[r²SCAN] strontium ruthenium germanide SrRu2Ge2 (I4/mmm), (101) surface, 4.0 Å slab: mean nearest-neighbour (NN) spacing = 2.515 Å, distance between the top and bottom atomic planes of the slab = 3.283 Å, closest atom–atom distance = 2.374 Å
[r²SCAN] PtNi5Al6 (Pmmm), neutral Al vacancy (next to 6 Al and 8 Ni), 24-atom cell: mean outward NN displacement Δr around the defect = -0.015 Å, largest displacement magnitude among host-lattice atoms = 0.062 Å
[BEEF-vdW] Y3Zn4Al7 intermetallic (C2/m), Mg_Zn center (9-fold site), 1/12 substitution: DOS within ~0.4 eV of EF = 0.364 states/eV per atom
[HSE] Hf3Ru2Ni intermetallic (P4/mmm), (110) surface, 4.5 Å slab: theoretical electronic band gap = 0.00 eV